r2SCAN+rVV10 gives Hf0.5Zr0.5O2 in the tetragonal P42/nmc phase with 6.25% gallium and 6.25% tantalum substitution on the cation sublattice (stress-free, one quasi-random Hf14Zr14Ga2Ta2O64 cell) an effective coordination number of Ta of 6.1, a mean bond length of Ta of 2.024 Å, an effective coordination number of O of 3.0 and a mean bond length of O of 2.102 Å.
r2SCAN meta-GGA gives lead at the Σ5 (310)[001] symmetric tilt grain boundary in fcc gold (substituting on the most open Au site, one solute atom per 0.54 nm²) (remark: this method missed its lab check) a segregation energy from a substitutional site in bulk Au (negative if bound) of -0.93 eV.